Relaxed structures from a DFT study of N on O's site near the interface of Al2O3 on Al0.25Ga0.75N(0001)

They can include metastable forms and reference structures, such as a clean host or a free molecule. Learned potentials proposed many of the starting structures, and made any amorphous part.

A periodic cell (Al71Ga56H4N76O78, charge +2, net moment 1 μB), relaxed in HSE06:
285
Lattice="11.4785 0 0 -0.4415 11.47 0 -0.3357 -0.4538 23.5157" pbc="T T T"
N 3.533 0.875 0.016
N 5.607 3.181 0.043
N 2.571 3.974 0.1
N 10.998 4.76 0.146
N 7.89 5.478 0.087
N 6.97 8.616 0.091
N 0.844 10.034 0.142
N 0.389 1.655 0.226
N 8.762 2.395 0.221
N 4.745 6.306 0.172
N 3.997 9.326 0.239
N 6.573 0.165 0.305
N 1.77 7.058 0.293
N 9.138 10.893 0.294
N 10.079 7.795 0.356
Al 5.216 1.453 0.749
Ga 2.207 2.167 0.744
Ga 7.384 3.717 0.737
Ga 6.58 6.785 0.745
Ga 10.519 2.982 0.808
Ga 4.35 4.482 0.765
Ga 1.267 5.232 0.828
Al 3.519 7.571 0.846
Al 5.718 9.83 0.844
Ga 2.608 10.601 0.786
Ga 10.975 11.308 0.825
Al 8.322 0.695 0.893
Ga 9.61 5.967 0.85
Ga 0.381 8.302 0.915
Ga 8.699 9.071 0.885
N 5.187 1.391 2.673
N 2.17 2.161 2.705
N 10.533 2.96 2.741
N 7.405 3.722 2.708
N 4.329 4.491 2.716
N 6.538 6.803 2.706
N 3.413 7.557 2.729
N 5.681 9.884 2.729
N 2.573 10.662 2.729
N 8.259 0.668 2.765
N 1.258 5.29 2.77
N 9.626 5.996 2.789
N 0.406 8.287 2.832
N 8.738 9.078 2.803
N 10.959 11.357 2.759
Al 6.517 0.173 3.34
Al 3.458 0.925 3.346
Ga 5.644 3.194 3.333
Ga 4.771 6.286 3.349
Ga 0.379 1.683 3.372
Ga 8.743 2.464 3.368
Ga 2.567 3.968 3.357
Ga 10.966 4.738 3.408
Ga 7.835 5.505 3.367
Al 1.702 7.032 3.394
Ga 10.072 7.795 3.4
Ga 6.967 8.573 3.404
Ga 3.891 9.358 3.351
Ga 0.823 10.105 3.407
Ga 9.173 10.872 3.403
N 6.516 0.174 5.237
N 3.403 0.896 5.256
N 0.31 1.719 5.323
N 8.773 2.476 5.322
N 5.637 3.216 5.285
N 2.542 3.974 5.303
N 7.801 5.547 5.316
N 4.793 6.314 5.307
N 1.666 7.029 5.287
N 10.027 7.836 5.344
N 3.84 9.382 5.298
N 0.823 10.123 5.348
N 10.922 4.707 5.358
N 6.984 8.559 5.353
N 9.167 10.833 5.351
Ga 8.278 0.677 5.923
Ga 5.174 1.428 5.898
Ga 2.095 2.191 5.947
Ga 7.407 3.738 5.922
Ga 4.314 4.51 5.897
Ga 9.593 6.027 5.93
Al 6.522 6.808 5.917
Ga 3.427 7.579 5.921
Ga 0.341 8.322 5.937
Al 8.725 9.082 5.938
Ga 5.629 9.865 5.914
Al 2.55 10.628 5.918
Ga 11.384 -0.086 5.961
Al 10.495 2.956 5.951
Ga 1.217 5.25 5.957
N 5.146 1.452 7.847
N 4.246 4.505 7.84
N 6.509 6.814 7.808
N 8.725 9.1 7.834
N 2.553 10.611 7.816
N -0.077 -0.046 7.918
N 8.261 0.71 7.879
N 2.042 2.235 7.925
N 10.471 2.912 7.864
N 7.413 3.715 7.879
N 1.221 5.229 7.931
N 9.588 6.023 7.873
N 3.409 7.623 7.879
N 0.322 8.317 7.888
N 5.567 9.876 7.861
Ga 5.603 3.241 8.434
Ga 4.738 6.304 8.421
Ga 6.936 8.622 8.449
Ga 6.479 0.192 8.492
Ga 3.383 0.924 8.489
Al 0.307 1.699 8.521
Al 8.716 2.454 8.453
Al 2.542 3.983 8.475
Ga 10.873 4.729 8.5
Ga 7.815 5.537 8.481
Ga 1.647 7.052 8.501
Ga 10.03 7.802 8.509
Al 3.837 9.383 8.462
Ga 0.794 10.098 8.512
Ga 9.169 10.89 8.482
N 8.719 2.476 10.341
N 5.561 3.282 10.376
N 2.595 4.004 10.395
N 7.764 5.563 10.445
N 4.731 6.29 10.35
N 6.898 8.706 10.395
N 3.817 9.419 10.363
N 9.179 10.892 10.427
N 6.422 0.204 10.453
N 3.349 0.899 10.46
N 0.269 1.707 10.478
N 10.81 4.72 10.476
N 1.633 7.028 10.487
N 10.016 7.78 10.468
N 0.826 10.057 10.476
Ga 7.359 3.733 10.907
Ga 1.162 5.205 10.901
Ga 3.434 7.605 10.933
Ga 8.24 0.685 11.042
Ga 5.103 1.517 11.01
Ga 2.066 2.231 11.002
Al 10.399 2.948 11.004
Al 4.332 4.566 10.97
Ga 6.455 6.89 10.987
Ga 8.705 9.127 11
Al 5.549 9.918 10.993
Ga -0.091 -0.161 11.106
Ga 0.298 8.281 11.124
Al 2.522 10.616 11.09
Ga 9.482 6.043 11.196
H 8.243 0.653 12.576
O 5.246 9.909 12.741
O 4.754 2.008 12.85
O 10.345 2.991 12.836
O 7.289 3.448 12.758
O 4.608 4.733 12.757
O 0.972 4.977 12.752
O 6.496 7.406 12.777
O 3.73 7.475 12.757
O 8.989 9.001 12.848
O 1.906 2.407 12.945
O -0.268 10.747 12.906
O 2.546 10.838 12.894
O 8.917 6.207 13.07
O 0.142 7.923 13.053
Al 0.508 3.408 13.549
Al 5.652 3.402 13.626
Al 8.047 7.73 13.607
Al 8.713 2.939 13.737
Al 3.798 6.003 13.736
Al 5.147 8.294 13.658
Al 0.705 6.396 13.783
Al 10.551 9.317 13.839
Al 4.099 10.76 13.852
Al 3.342 2.134 13.959
Al 1.537 -0.245 14.121
O 8.613 1.339 14.522
O 2.267 6.149 14.664
O 5.492 0.405 14.848
O 0.314 0.945 14.787
O 10.979 5.704 14.801
Al 9.203 5.798 14.846
O 4.116 3.475 14.888
O 4.905 6.721 14.85
O 6.874 8.504 14.942
O 4.155 9.306 14.874
O 3.06 0.704 15.001
Al 10.076 0.484 15.101
O 6.655 2.933 15.093
O 8.987 4.031 15.066
O 0.706 9.746 15.091
O 9.471 10.222 15.062
O 9.254 7.682 15.183
O 0.684 3.466 15.288
Al 7.015 1.098 15.396
O 7.413 5.85 15.67
Al 6.217 7.089 15.896
Al 8.044 9.535 15.881
Al 7.466 4.105 16.229
Al 0.433 1.976 16.321
Al -0.202 4.788 16.334
O 7.315 11.071 16.319
Al 4.499 0.776 16.391
Al 2.284 6.295 16.443
O 10.231 1.298 16.626
Al 4.336 3.825 16.622
Al 3.99 9.012 16.57
O 2.469 8.066 16.706
Al 0.981 9.1 16.679
O 6.163 1.33 17.048
O 9.642 5.74 16.961
Al 9.539 7.509 16.989
O 0.753 5.999 17.109
O 5.271 7.881 17.203
O 3.852 2.259 17.296
O 5.917 4.383 17.277
O 3.292 5.12 17.299
O 10.871 8.672 17.287
O 3.954 10.651 17.322
O 1.396 1.104 17.464
O -0.22 3.379 17.504
O 8.168 8.67 17.474
O 8.491 3.624 17.676
Al 7.227 0.282 17.872
Al 9.648 2.325 17.89
O 1.492 9.786 18.298
Al 1.888 0.024 18.615
Al 9.09 5.12 18.593
O 8.541 1.057 18.669
O 6.116 10.524 18.941
O 9.777 7.166 19.004
Al 5.096 7.553 18.956
Al 10.357 8.88 18.972
Al 3.59 2.32 19.067
Al 5.971 4.566 19.082
O 2.194 3.508 19.198
Al 2.951 5.215 19.226
O 3.777 8.745 19.214
Al 4.287 10.532 19.216
Al 0.335 3.35 19.283
O 4.683 5.886 19.317
Al 7.5 9.35 19.266
O 9.242 10.187 19.327
O 3.453 0.507 19.379
O 10.672 1.982 19.381
O 1.759 6.57 19.428
O 10.683 4.807 19.468
Al 1.997 8.383 19.532
O 5.017 3.175 19.643
O 7.598 5.081 19.608
Al 9.851 0.48 19.696
Al -0.094 6.488 19.713
O 6.614 7.897 19.676
O 0.217 8.425 19.997
O 0.8 0.076 20.084
O 3.104 4.997 21.15
O 4.056 10.56 21.142
N 1.459 -0.372 21.17
O 0.588 3.503 21.177
O 7.467 9.576 21.174
O 6.783 1.947 21.3
O 3.457 2.179 21.315
O 2.126 8.655 21.344
O 9.379 0.55 21.386
Al 5.355 2.876 21.538
O 8.997 3.731 21.495
O 5.86 4.698 21.467
O 10.89 6.23 21.47
O 4.885 7.582 21.497
Al 3.259 0.381 21.608
Al 7.651 5.023 21.576
O 8.078 6.797 21.595
Al 6.722 8.009 21.609
Al 2.276 3.538 21.742
O 10.1 9.094 21.695
Al 10.651 4.415 21.77
Al 4.513 5.827 21.823
Al 0.467 9.343 21.766
Al 8.38 2.031 21.875
Al 3.756 8.938 21.905
Al 8.807 10.331 21.984
Al 9.672 7.375 22.054
H 0.014 1.199 22.725
H 6.272 -0.274 22.797
H 1.381 6.611 22.792

A periodic cell (Al71Ga56H4N76O78, charge +2, net moment 1 μB), relaxed in HSE06:
285
Lattice="11.4785 0 0 -0.4415 11.47 0 -0.3357 -0.4538 23.5157" pbc="T T T"
N 3.509 0.882 0.012
N 5.6 3.186 0.062
N 2.562 3.98 0.101
N 10.989 4.75 0.138
N 7.88 5.468 0.092
N 6.948 8.611 0.09
N 0.803 10.045 0.102
N 0.372 1.654 0.224
N 8.743 2.392 0.233
N 4.731 6.313 0.174
N 3.967 9.335 0.216
N 6.552 0.165 0.304
N 1.752 7.064 0.281
N 9.113 10.885 0.297
N 10.057 7.776 0.363
Ga 2.185 2.176 0.743
Ga 6.569 6.779 0.745
Al 5.202 1.46 0.756
Ga 10.504 2.978 0.806
Ga 7.369 3.714 0.751
Ga 4.341 4.485 0.77
Ga 1.253 5.233 0.823
Al 3.503 7.578 0.835
Al 5.693 9.829 0.835
Ga 2.573 10.601 0.763
Ga 10.948 11.313 0.819
Al 8.302 0.69 0.897
Ga 9.6 5.949 0.856
Ga 0.359 8.306 0.898
Ga 8.68 9.06 0.885
N 5.173 1.39 2.677
N 2.156 2.163 2.703
N 10.521 2.958 2.74
N 7.395 3.72 2.72
N 4.318 4.494 2.72
N 6.528 6.801 2.707
N 3.399 7.561 2.72
N 5.664 9.883 2.722
N 2.553 10.663 2.711
N 8.245 0.665 2.767
N 1.246 5.292 2.765
N 9.616 5.99 2.793
N 0.393 8.29 2.818
N 8.724 9.074 2.802
N 10.943 11.357 2.755
Al 6.503 0.17 3.339
Al 3.442 0.924 3.341
Ga 5.632 3.194 3.336
Ga 4.759 6.29 3.345
Ga 3.873 9.361 3.342
Ga 0.367 1.681 3.37
Ga 8.733 2.461 3.37
Ga 2.556 3.971 3.355
Ga 10.957 4.734 3.409
Ga 7.825 5.504 3.37
Al 1.689 7.035 3.386
Ga 10.062 7.792 3.395
Ga 6.952 8.573 3.401
Ga 0.808 10.106 3.401
Ga 9.16 10.869 3.402
N 6.508 0.173 5.236
N 3.394 0.895 5.252
N 0.303 1.718 5.322
N 8.768 2.474 5.324
N 5.63 3.215 5.287
N 2.535 3.975 5.302
N 7.795 5.547 5.319
N 4.785 6.316 5.305
N 1.657 7.031 5.28
N 10.021 7.836 5.34
N 6.976 8.56 5.35
N 3.831 9.384 5.291
N 0.816 10.123 5.343
N 9.16 10.832 5.35
N 10.916 4.705 5.359
Ga 8.271 0.676 5.923
Ga 5.165 1.426 5.896
Ga 2.088 2.191 5.945
Ga 7.401 3.737 5.922
Ga 4.307 4.511 5.894
Ga 9.588 6.026 5.929
Al 6.516 6.808 5.914
Ga 3.418 7.582 5.916
Ga 0.334 8.323 5.935
Al 8.718 9.081 5.935
Ga 5.62 9.864 5.912
Al 2.542 10.629 5.917
Ga 11.377 -0.086 5.96
Al 10.49 2.955 5.952
Ga 1.211 5.252 5.955
N 5.143 1.45 7.845
N 4.245 4.505 7.838
N 6.509 6.815 7.803
N 8.724 9.1 7.832
N 2.55 10.611 7.816
N -0.079 -0.047 7.917
N 8.259 0.709 7.88
N 2.041 2.235 7.924
N 10.471 2.913 7.864
N 7.414 3.714 7.878
N 1.221 5.231 7.928
N 9.589 6.023 7.872
N 3.405 7.625 7.873
N 0.321 8.319 7.886
N 5.564 9.875 7.861
Ga 5.603 3.24 8.428
Ga 4.737 6.308 8.412
Ga 6.935 8.621 8.445
Ga 6.477 0.192 8.492
Ga 3.381 0.925 8.489
Al 0.307 1.699 8.521
Al 8.717 2.453 8.452
Al 2.541 3.984 8.472
Ga 10.875 4.73 8.501
Ga 7.815 5.537 8.477
Ga 1.646 7.053 8.5
Ga 10.029 7.803 8.508
Al 3.833 9.383 8.461
Ga 0.793 10.099 8.514
Ga 9.168 10.89 8.484
N 8.728 2.476 10.341
N 4.736 6.295 10.337
N 5.569 3.281 10.37
N 2.6 4.006 10.392
N 7.77 5.562 10.44
N 6.903 8.704 10.39
N 3.818 9.418 10.364
N 9.182 10.892 10.431
N 6.424 0.204 10.455
N 3.351 0.901 10.463
N 0.274 1.706 10.477
N 10.819 4.721 10.479
N 1.636 7.029 10.486
N 10.02 7.782 10.468
N 0.829 10.059 10.48
Ga 7.366 3.733 10.901
Ga 1.17 5.207 10.906
Ga 3.437 7.6 10.935
Ga 8.244 0.687 11.043
Ga 5.106 1.521 11.011
Ga 2.069 2.234 11.004
Al 10.409 2.948 11.004
Al 4.34 4.571 10.954
Ga 6.46 6.887 10.982
Ga 8.707 9.126 11.001
Al 5.554 9.914 10.985
Ga -0.087 -0.159 11.111
Ga 0.302 8.282 11.125
Al 2.526 10.618 11.094
Ga 9.489 6.043 11.193
H 8.25 0.669 12.579
O 4.639 4.75 12.726
O 5.262 9.886 12.733
O 10.364 2.994 12.838
O 7.307 3.447 12.754
O 0.998 4.987 12.764
O 3.732 7.447 12.757
O 6.512 7.394 12.774
O 8.995 9 12.85
O 4.761 2.025 12.85
O 1.907 2.417 12.947
O -0.258 10.756 12.915
O 2.561 10.84 12.901
O 8.94 6.203 13.066
O 0.152 7.932 13.06
Al 0.518 3.422 13.567
Al 5.667 3.423 13.607
Al 8.06 7.722 13.609
Al 5.152 8.265 13.646
Al 8.733 2.933 13.727
Al 3.8 5.974 13.748
Al 0.72 6.408 13.793
Al 10.556 9.321 13.841
Al 4.123 10.738 13.837
Al 3.35 2.165 13.957
Al 1.553 -0.234 14.127
O 8.628 1.345 14.536
O 2.271 6.173 14.69
O 5.5 0.394 14.832
O 0.331 0.937 14.817
O 4.107 3.563 14.836
O 11.006 5.69 14.81
Al 9.226 5.789 14.838
O 4.924 6.7 14.845
O 6.89 8.496 14.946
O 4.153 9.278 14.851
O 3.06 0.744 15.007
Al 10.088 0.481 15.119
O 6.643 2.94 15.094
O 8.998 4.024 15.056
O 0.722 9.77 15.113
O 9.48 10.219 15.066
O 9.284 7.676 15.174
O 0.694 3.451 15.312
Al 7.017 1.102 15.388
O 7.44 5.856 15.653
Al 6.227 7.08 15.899
Al 8.052 9.532 15.884
Al 7.491 4.107 16.22
O 7.335 11.076 16.317
Al 4.499 0.778 16.372
Al 0.466 1.951 16.357
Al -0.195 4.767 16.351
Al 2.261 6.321 16.469
Al 3.981 9.003 16.546
Al 4.357 3.899 16.567
O 10.258 1.265 16.656
O 2.436 8.097 16.749
Al 0.969 9.167 16.72
O 9.655 5.717 16.948
O 6.163 1.322 17.04
Al 9.552 7.489 16.974
O 3.874 2.325 17.193
O 5.937 4.436 17.249
O 0.751 5.965 17.16
O 5.258 7.878 17.194
O 3.306 5.16 17.295
O 10.875 8.658 17.307
O 3.957 10.633 17.275
O -0.216 3.349 17.53
O 8.18 8.651 17.471
O 1.432 1.134 17.557
O 8.514 3.609 17.674
Al 7.242 0.292 17.862
Al 9.679 2.305 17.909
O 1.446 9.853 18.36
Al 9.103 5.117 18.597
Al 2.009 0.09 18.717
O 8.534 1.08 18.685
O 6.136 10.521 18.916
Al 3.657 2.372 18.954
O 9.759 7.112 18.988
Al 5.07 7.573 18.951
Al 10.313 8.84 18.981
Al 5.979 4.606 19.054
O 3.677 0.593 19.24
O 2.226 3.512 19.19
Al 2.956 5.232 19.231
O 3.768 8.78 19.225
Al 4.327 10.564 19.187
Al 0.369 3.299 19.295
O 4.681 5.906 19.32
Al 7.482 9.338 19.267
O 9.215 10.169 19.331
O 10.76 1.862 19.393
O 10.692 4.762 19.483
O 1.778 6.6 19.452
Al 1.97 8.43 19.529
O 5.036 3.223 19.606
O 7.603 5.073 19.605
Al 9.795 0.454 19.728
Al -0.088 6.462 19.707
O 6.594 7.887 19.669
O 0.174 8.369 19.998
N 1.657 0.147 20.604
O 0.093 11.004 20.974
O 4.07 10.612 21.132
O 0.602 3.478 21.177
O 3.09 5.015 21.154
O 7.41 9.577 21.171
O 6.753 1.962 21.302
O 2.061 8.863 21.307
O 9.292 0.534 21.398
O 3.527 2.226 21.351
Al 5.335 2.9 21.532
O 8.985 3.711 21.493
O 5.841 4.714 21.479
O 10.866 6.203 21.466
O 4.836 7.608 21.492
Al 3.316 0.448 21.628
Al 7.632 5.006 21.576
O 8.032 6.779 21.596
Al 6.686 8.005 21.608
Al 2.291 3.54 21.742
O 10.001 9.023 21.689
Al 0.34 9.339 21.728
Al 10.647 4.388 21.755
Al 4.496 5.845 21.826
Al 8.342 2.026 21.891
Al 3.72 8.993 21.879
Al 8.756 10.308 21.991
Al 9.63 7.322 22.063
H 0.001 1.181 22.723
H 6.252 -0.268 22.796
H 1.357 6.601 22.779

A periodic cell (Al71Ga56H4N76O78, charge +1), relaxed in HSE06:
285
Lattice="11.4785 0 0 -0.4415 11.47 0 -0.3357 -0.4538 23.5157" pbc="T T T"
N 5.585 3.177 0.029
N 2.556 3.981 0.103
N 7.872 5.48 0.09
N 0.811 10.036 0.143
N 0.368 1.658 0.246
N 8.74 2.389 0.198
N 10.977 4.758 0.16
N 4.729 6.304 0.188
N 6.942 8.604 0.168
N 3.962 9.332 0.24
N 6.546 0.161 0.313
N 1.751 7.058 0.299
N 10.053 7.802 0.374
N 9.139 10.907 0.368
Al 5.17 1.444 0.711
Ga 2.182 2.17 0.742
Ga 7.366 3.71 0.716
Ga 10.5 2.972 0.793
Ga 4.333 4.476 0.763
Ga 1.251 5.233 0.827
Ga 6.561 6.768 0.773
Al 3.499 7.574 0.848
Ga 2.573 10.611 0.775
Al 8.295 0.704 0.904
Ga 9.591 5.965 0.854
Ga 0.366 8.31 0.908
Ga 8.684 9.076 0.919
Al 5.679 9.833 0.859
Ga 10.984 11.319 0.856
N 5.168 1.386 2.657
N 2.16 2.163 2.711
N 10.52 2.954 2.736
N 7.395 3.716 2.698
N 4.321 4.487 2.716
N 6.528 6.794 2.728
N 3.403 7.554 2.733
N 5.663 9.883 2.742
N 2.559 10.661 2.729
N 8.241 0.67 2.775
N 1.25 5.287 2.772
N 9.616 5.992 2.795
N 0.397 8.284 2.834
N 8.727 9.076 2.83
N 10.954 11.356 2.788
Al 6.499 0.175 3.338
Al 3.446 0.923 3.343
Ga 5.634 3.183 3.321
Ga 0.373 1.685 3.375
Ga 8.734 2.464 3.366
Ga 2.56 3.965 3.356
Ga 10.959 4.73 3.401
Ga 7.827 5.494 3.368
Ga 4.758 6.279 3.351
Al 1.693 7.028 3.392
Ga 10.067 7.79 3.404
Ga 6.952 8.571 3.41
Ga 3.874 9.357 3.352
Ga 0.817 10.099 3.414
Ga 9.164 10.876 3.408
N 6.513 0.172 5.237
N 3.403 0.889 5.256
N 0.313 1.714 5.326
N 8.776 2.47 5.32
N 5.637 3.206 5.276
N 2.546 3.967 5.304
N 7.802 5.537 5.317
N 4.792 6.306 5.307
N 1.669 7.022 5.286
N 10.03 7.829 5.348
N 3.838 9.376 5.299
N 10.927 4.698 5.355
N 6.981 8.554 5.357
N 0.827 10.115 5.354
N 9.167 10.83 5.355
Ga 8.277 0.673 5.921
Ga 5.172 1.423 5.9
Ga 2.098 2.184 5.949
Al 10.499 2.948 5.949
Ga 7.406 3.726 5.917
Ga 4.319 4.501 5.893
Ga 9.598 6.016 5.923
Al 6.522 6.8 5.913
Ga 3.43 7.574 5.921
Ga 0.347 8.315 5.937
Al 8.727 9.076 5.933
Ga 5.627 9.862 5.913
Al 2.552 10.623 5.924
Ga 11.388 -0.091 5.96
Ga 1.224 5.243 5.956
N 5.154 1.443 7.85
N 4.262 4.493 7.834
N 6.517 6.805 7.8
N 8.738 9.092 7.827
N 2.565 10.601 7.822
N -0.062 -0.058 7.914
N 8.272 0.702 7.877
N 2.055 2.222 7.926
N 10.487 2.898 7.859
N 7.422 3.698 7.868
N 1.243 5.219 7.929
N 9.604 6.006 7.862
N 3.426 7.617 7.875
N 0.342 8.307 7.884
N 5.575 9.873 7.858
Al 8.732 2.445 8.448
Ga 5.614 3.231 8.439
Ga 4.747 6.292 8.421
Ga 6.945 8.616 8.436
Ga 6.492 0.186 8.495
Ga 3.394 0.913 8.5
Al 0.322 1.684 8.528
Al 2.564 3.967 8.476
Ga 10.895 4.714 8.489
Ga 7.824 5.521 8.459
Ga 1.671 7.046 8.504
Ga 10.048 7.79 8.489
Al 3.851 9.374 8.469
Ga 0.807 10.088 8.52
Ga 9.185 10.884 8.476
N 8.749 2.471 10.331
N 4.747 6.273 10.347
N 5.582 3.269 10.38
N 2.634 3.981 10.39
N 7.782 5.541 10.408
N 10.046 7.764 10.437
N 6.914 8.701 10.373
N 3.842 9.412 10.369
N 9.202 10.884 10.417
N 6.449 0.202 10.455
N 3.367 0.883 10.47
N 0.291 1.681 10.482
N 10.851 4.699 10.458
N 1.676 7.02 10.482
N 0.846 10.041 10.48
Ga 7.382 3.719 10.906
Ga 1.207 5.193 10.878
Ga 8.27 0.682 11.035
Ga 5.12 1.507 11.021
Ga 2.084 2.216 11.022
Al 10.431 2.93 11.005
Al 4.361 4.556 10.992
Ga 6.48 6.873 10.955
Ga 3.474 7.599 10.963
Ga 8.729 9.113 10.961
Al 5.573 9.916 10.999
Ga -0.074 -0.192 11.137
Ga 9.515 6.017 11.131
Ga 0.325 8.259 11.124
Al 2.54 10.599 11.105
H 8.318 0.686 12.57
O 7.308 3.387 12.748
O 1.076 4.958 12.713
O 6.538 7.376 12.727
O 5.284 9.95 12.746
O 10.377 2.972 12.835
O 4.69 4.742 12.777
O 3.839 7.503 12.777
O 9.021 8.978 12.788
O 4.753 1.993 12.857
O -0.263 10.675 12.929
O 2.553 10.802 12.907
O 1.91 2.395 12.95
O 8.935 6.133 12.96
O 0.207 7.87 13.026
Al 8.101 7.684 13.521
Al 5.675 3.376 13.638
Al 0.531 3.452 13.562
Al 8.733 2.873 13.723
Al 5.267 8.334 13.692
Al 3.97 6.057 13.78
Al 0.81 6.362 13.758
Al 10.537 9.204 13.874
Al 4.117 10.784 13.869
Al 3.336 2.122 13.978
Al 1.087 11.149 14.143
O 8.617 1.292 14.551
O 2.388 6.144 14.625
O -0.425 5.521 14.652
Al 9.285 5.716 14.694
O 0.334 0.879 14.833
O 6.929 8.579 14.773
O 5.517 0.427 14.883
O 4.144 3.451 14.898
O 5.061 6.791 14.92
O 9.504 7.628 14.919
O 4.221 9.341 14.891
O 3.086 0.667 15.001
O 9.016 3.986 15.028
Al 10.098 0.464 15.143
O 6.686 2.947 15.102
O 0.677 9.66 15.115
O 9.444 10.205 15.07
O 0.782 3.42 15.294
Al 7.026 1.126 15.448
O 7.523 5.889 15.562
Al 7.973 9.592 15.821
Al 6.454 7.245 15.988
Al 7.517 4.157 16.197
Al 0.461 1.968 16.341
Al -0.14 4.792 16.301
Al 4.505 0.786 16.418
Al 2.377 6.327 16.395
O 7.292 11.068 16.419
O 10.234 1.344 16.64
Al 4.366 3.83 16.628
Al 4.021 9.045 16.579
Al 9.578 7.488 16.719
O 2.52 8.085 16.692
Al 0.95 9.011 16.713
O 9.736 5.746 16.887
O 0.779 6.13 16.906
O 8.017 8.275 17.024
O 6.186 1.38 17.083
O 5.316 7.966 17.236
O 3.852 2.267 17.303
O 5.95 4.427 17.252
O 3.305 5.125 17.303
O 10.772 8.678 17.307
O 3.965 10.677 17.356
O 1.391 1.084 17.494
O -0.166 3.415 17.492
O 8.52 3.692 17.673
Al 9.655 2.372 17.925
Al 7.24 0.359 17.955
O 1.49 9.738 18.291
Al 9.115 5.245 18.578
Al 1.717 -0.038 18.678
O 8.633 1.033 18.712
Al 5.116 7.628 18.976
Al 10.17 8.787 18.99
Al 3.53 2.327 19.068
Al 5.969 4.595 19.061
O 9.685 7.075 19.054
O 6.005 10.73 19.1
O 2.182 3.552 19.194
Al 2.961 5.246 19.226
Al 4.158 10.576 19.25
Al 0.338 3.415 19.284
O 4.705 5.945 19.313
O 3.746 8.757 19.258
O 9.012 10.092 19.316
O 3.304 0.518 19.4
O 10.647 2.103 19.422
O 10.702 4.848 19.449
O 1.714 6.564 19.392
Al 1.937 8.379 19.538
O 4.978 3.209 19.617
O 7.585 5.125 19.603
Al 10.055 0.467 19.726
Al 7.291 9.67 19.698
Al -0.133 6.513 19.768
O 6.581 8.099 19.773
O 0.426 -0.093 19.915
O 0.121 8.402 19.961
O 3.098 5.028 21.147
O 3.909 10.578 21.149
N 1.198 -0.263 21.219
O 0.587 3.563 21.188
O 6.771 1.971 21.27
O 3.418 2.199 21.295
O 9.388 0.548 21.376
O 2.042 8.6 21.351
Al 3.023 0.387 21.537
Al 5.323 2.873 21.512
O 8.977 3.752 21.496
O 5.841 4.705 21.469
O 10.841 6.231 21.509
O 4.854 7.6 21.547
O 7.329 9.708 21.468
Al 7.628 5.043 21.557
O 8.02 6.838 21.625
Al 2.265 3.563 21.741
Al 6.665 8.034 21.736
O 10.029 9.106 21.692
Al 0.421 9.445 21.728
Al 8.375 2.033 21.836
Al 10.63 4.419 21.786
Al 4.503 5.838 21.839
Al 3.668 8.947 21.895
Al 9.633 7.391 22.072
Al 8.826 10.386 22.078
H 0.07 1.108 22.744
H 6.26 -0.298 22.806
H 1.366 6.631 22.797
N 3.137 0.427 23.507
